* rock-salt MgO (100)/antiperovskite Na3OCl (100) heterointerface: r2SCAN+rVV10 with HSE06 band edges valence offset (film less substrate) -0.426 eV, conduction offset (film less substrate) 2.61 eV
* tetragonal GeO2 (100) with a monoclinic Al2O3 (100) overlayer: r2SCAN+rVV10 work of separation 0.850 J/m², shortest distance across 1.79 Å, interface dipole -1.07 eV
* Cu on AlAs(110): r2SCAN with HSE06 band edges (remark: this method failed a lab check: a barrier's change between two contacts on one III–V crystal; this method failed a lab check: a barrier's change between two nitrides or other such compounds on Si or Ge) electron barrier 0.778 eV, hole barrier 1.21 eV
* P2/c ZnWO4(110) on I-42d CuBS2(101): r2SCAN+rVV10 work of separation 0.733 J/m², shortest distance across 1.42 Å, interface dipole -0.192 eV
* cubic GaAs (100) with a cubic ZnSe (100) overlayer, lattice match 2: r2SCAN+rVV10 shortest distance across 2.39 Å
* tetragonal RaLaFe2O5 (space group P4/mmm, #123): r2SCAN+U density 7.33 g/cm³, energy above competing phases 20 meV/atom, states at Fermi level 0.05 per eV per atom
* tetragonal Ni2BeZn (space group P4/mmm, #123): r2SCAN volume 10.1 Å³/atom
* cubic ZnSe (110)/spinel ZnAl2S4 (110) heterointerface: r2SCAN+rVV10 with HSE06 band edges valence offset (film less substrate) 0.898 eV, conduction offset (film less substrate) -0.173 eV
* cubic KMgF3 (100)/tetragonal BaTiO3 (100) heterointerface, lattice match 3: r2SCAN+rVV10 with HSE06 band edges valence offset (film less substrate) -2.41 eV, conduction offset (film less substrate) 4.10 eV
* eulytite-type Bi4Ge3O12 (110) with a cubic In2O3 (110) overlayer: r2SCAN+rVV10 work of separation 1.63 J/m², shortest distance across 1.79 Å, interface dipole -0.920 eV
* tetragonal InZr2SnTe2 (space group P-4m2, #115), partner: SrTiO3(001): r2SCAN+rVV10 work of adhesion to SrTiO3(001) by r2SCAN+rVV10 0.55 J/m², wetting ratio with SrTiO3(001) by r2SCAN+rVV10 0.48
* GaP0.3125As0.6875–Cd0.5625Zn0.4375S heterointerface (substrate: Ge(110)): HSE06 + SOC (remark: this method failed a lab check: barrier for electrons) electron barrier from the first layer into the second -0.413 eV
* P3121 Se(10-10) on R-3c Ga2O3(0001): r2SCAN+rVV10 work of separation 0.525 J/m², shortest distance across 2.69 Å, interface dipole -1.20 eV
* tetragonal ErIr2Pt(221) surface (space group P4/mmm, #123): PBEsol work function 4.58 eV
* hexagonal ZrTa2GaC2 (space group P63/mmc, #194): r2SCAN calculated band gap 0.00 eV
* cubic CaO (100) with a cubic LaPb3 (110) overlayer, lattice match 2: r2SCAN+rVV10 shortest distance across 2.46 Å, interface dipole 1.87 eV
* monoclinic AlNbO4 (001) with a hexagonal WSe2 (0001) overlayer: r2SCAN+rVV10 work of separation 0.386 J/m², shortest distance across 3.22 Å, interface dipole -0.154 eV
* Ga0.125In0.875As–In0.1875Al0.8125As0.4375Sb0.5625 heterointerface (substrate: In0.84Al0.16As(001)): HSE06 + SOC electron barrier from the first layer into the second 1.22 eV, hole barrier from the first layer into the second -0.0499 eV, calculated first layer's gap 0.345 eV, calculated second layer's gap 1.51 eV
* cubic SrZrO3 (100) with a tetragonal PbClF (001) overlayer, lattice match 3: r2SCAN+rVV10 work of separation 0.582 J/m², shortest distance across 2.15 Å, interface dipole 1.66 eV
* Ta12Ni11B10 (space group P-6m2): revTPSS calculated band gap 0.00 eV
* Fm-3m VN(100) on P6/mmm YSi2(11-20), fit 2: r2SCAN+rVV10 work of separation 1.23 J/m², shortest distance across 1.82 Å, contact potential -0.0756 eV
* P-3m1 Ta2C(10-10) on Fd-3m C(111), fit 4: r2SCAN+rVV10 with HSE06 band edges (remark: this method failed a lab check: a barrier's change between two metals on one substrate) electron barrier 4.18 eV, hole barrier 1.12 eV
* cubic BAs (111)A with a fcc Cu (111) overlayer, lattice match 2: r2SCAN+rVV10 (remark: this method failed a lab check: work of separation) work of separation 2.39 J/m²
* hexagonal AlN (10-10) with a cubic MgAu (110) overlayer: r2SCAN+rVV10 shortest distance across 2.14 Å, interface dipole -0.124 eV